IrCu (space group P-3m1) by r²SCAN → heat of formation 0.04 eV atom⁻¹
TiTa2W5Hg (space group P4/nmm) by r²SCAN → heat of formation -0.08 eV atom⁻¹
CoMoN$_{2}$ (space group P6$_{3}$/mmc, No. 194) by r²SCAN → heat of formation -0.35 eV atom⁻¹
MnV2O7 (space group Cc) by r²SCAN+U → heat of formation -2.13 eV atom⁻¹